When the recoil ejection of Si(NH2) from the surface of Si(100)-(2×1), with one NH2 and one H on each dimer, and every NH2 on the same side of the row (kick along the outward normal to the group Si(NH2) as a whole, which has 3 Si-Si bonds to the surface and whose Si lies 2.25 Å below the highest atom, 1.18 nm² cell at 0 K, one trajectory after a recoil of 8.5 eV) is calculated with r2SCAN molecular dynamics, the force pulling the Si(NH2) back (at 107.12 fs) is 0.68 eV/Å and the force pulling the Si(NH2) back (at 137.97 fs) is 0.32 eV/Å.